First-principles data

crystal & system & functional & remark & result \\
\hline
bare C54-TiSi$_{2}$(001) slab & reaction C5H4N* + H2 → pyridine + H* at a full inhibitor layer of pyridine (bound by pyridine → C5H4N* + H*; 3.8 per nm²), supercell area of 1.57 nm² & RPBE//r2SCAN+rVV10 & r2SCAN+rVV10 missed its lab check on layers' densities and losses; a higher saddle may lie on the way; other bonds change too; the slab has a lower form & barrier height measured from the adsorbed state 1.53 eV; apparent activation energy relative to the separated reactants 1.59 eV \\
clean (100) surface of TiN & reaction 2 SiC4H11O3* → SiC4H12O3* + C4H9 + SiHO3* at a full inhibitor layer of butyltrihydroxysilane (bound by Si(nBu)(OH)3 → SiC4H11O3* + ½ H2; 5.6 per nm²), supercell area of 1.78 nm² & RPBE//r2SCAN+rVV10 & r2SCAN+rVV10 missed its lab check on layers' densities and losses; other bonds change too & energy barrier to reaction 3.09 eV \\
wurtzite CoO(0001) with 5.7 bridging OH per nm² (a model of cobalt's native oxide) & reaction O-H* + Ru(cymene)(chd) → O-Ru(chd)(cymene·H)* (Ru(cymene)(chd) = (1,3-cyclohexadiene)(p-cymene)ruthenium), 1.40 nm² cell & optB88-vdW//r2SCAN+rVV10 & r2SCAN+rVV10 missed its lab check on barriers; a lower path may exist; this method nearly closes the oxide's gap & barrier height measured from the adsorbed state 1.64 eV; apparent activation energy relative to the separated reactants 0.32 eV \\
amorphous WO3 with 4.1 OH per nm² (a model of tungsten's native oxide), carrying the product of O-H* + MoCp2H2 → O-MoH2(C5H5)* + CpH & reaction MoH2(C5H5)* + H2 → MoH3(C5H5)* + H* (with that H on an atom that held the fragment), supercell area of 1.46 nm² & rev-vdW-DF2//r2SCAN+rVV10 & not checked against measurements; a higher saddle may lie on the way; an unconfirmed saddle; one patch of a glass that a learned potential made & barrier height measured from the adsorbed state 0.88 eV; apparent activation energy relative to the separated reactants 0.78 eV \\
β-Mo$_{2}$N-type W$_{2}$N(001), tetragonal, bare & reaction Ru(EtCp)2 → C14H17Ru* + H* (by C-H scission, on the surface's metal atoms; Ru(EtCp)2 = bis(ethylcyclopentadienyl)ruthenium), supercell area of 1.46 nm² & optB88-vdW//r2SCAN+rVV10 & r2SCAN+rVV10 missed its lab check on barriers; crowded by its periodic images; its electronic state is in doubt; the adsorbed molecule has a nearly broken bond; the slab has a lower form & barrier height measured from the adsorbed state 0.21 eV \\
adsorbate-free Ge(100) with p(2×2) dimer buckling & reaction Si3H8 → Si2H5* + SiH3*, supercell area of 1.28 nm² & rev-vdW-DF2//r2SCAN+rVV10 & r2SCAN+rVV10 missed its lab check on barriers; a lower path may exist & barrier height measured from the adsorbed state 0.88 eV; apparent activation energy relative to the separated reactants 0.29 eV \\
disordered RuO2 layer on Ru(0001), with 3.8 OH per nm² (a model of ruthenium's native oxide) & reaction Ti(NMe2)4 → Ti(NMe2)3* + NMe2* (Ti(NMe2)4 = tetrakis(dimethylamido)titanium), 1.57 nm² cell & optB88-vdW//r2SCAN+rVV10 & r2SCAN+rVV10 missed its lab check on barriers; includes a change of the surface's moments; includes a rearrangement of the surface; its electronic state is in doubt; one patch of a glass that a learned potential made; other bonds change too & barrier height measured from the adsorbed state 1.52 eV \\
bare c-TaN(100) (distorted) & reaction HfCpCl3 → C5H4Cl3Hf* + H* (by C-H scission, on the surface's metal atoms; HfCpCl3 = trichloro(cyclopentadienyl)hafnium), supercell area of 1.54 nm² & rev-vdW-DF2//r2SCAN+rVV10 & r2SCAN+rVV10 missed its lab check on barriers; its electronic state is in doubt; the ideal slab's distortion is peculiar to this cell & barrier height measured from the adsorbed state 1.12 eV \\
GaN(0001), with OH on three in four of the top Ga atoms and H2O on the rest & reaction O-H* + MoF6 → O-MoF5* + HF, 1.05 nm² cell & HSE06-D3(BJ)//r2SCAN+rVV10 & r2SCAN+rVV10 missed its lab check on barriers; a higher saddle may lie on the way; includes a surface proton's move; the polar slab has an unscreened field; the slab has a lower form & barrier height measured from the adsorbed state 0.49 eV \\
amorphous SiO$_{2}$ (4.1 OH per nm²) after chemisorption of CoCp2 as O-Co(C$_{5}$H$_{5}$)* at O-H* sites with release of CpH & reaction Co(C5H5)* + H2 → CoH* + CpH, supercell area of 1.45 nm² & HSE06-D3(BJ)//r2SCAN+rVV10 & not checked against measurements; a spin crossing wasn't calculated; one patch of a glass that a learned potential made; the precursor's own reaction is doubtful; the slab has a lower form & barrier height measured from the adsorbed state 0.93 eV; apparent activation energy relative to the separated reactants 0.93 eV \\
amorphous Si2N2O with 1.7 NH2, 3.4 OH and 3.4 NH per nm² & reaction N-H* + Ru(PhEt)(Et-chd) → N-Ru(PhEt)(Et-chd·H)* (Ru(PhEt)(Et-chd) = (1-ethyl-1,4-cyclohexadiene)(ethylbenzene)ruthenium), 1.18 nm² cell & HSE06-D3(BJ)//r2SCAN+rVV10 & r2SCAN+rVV10 missed its lab check on barriers; a lower path may exist; its edge-sharing tetrahedra may be unusually reactive; one patch of a glass that a learned potential made; the slab has a lower form & barrier height measured from the adsorbed state 1.87 eV; apparent activation energy relative to the separated reactants 0.79 eV \\
clean W(110) & reaction C2H5S2* → C2H5S* + S* at a full inhibitor layer of 1,2-ethanedithiol (bound by ethanedithiol → C2H5S2* + ½ H2; 3.4 per nm²), supercell area of 1.48 nm² & r2SCAN+rVV10 & this method missed its lab check on layers' densities and losses & energy barrier to reaction 0.22 eV \\